CdAs2O6 (space group P-31m), neutral As interstitial, 27-atom cell, from the pure elements
functional: DFT (PBE)
defect formation energy: 4.17 eV

Ga2PAs (space group #8), neutral copper interstitial, under -0.75% of biaxial strain in the (11-20) plane ({110} on the underlying cubic axes), 36-atom cell, from the pure elements
functional: DFT (PBEsol)
defect formation energy: 1.92 eV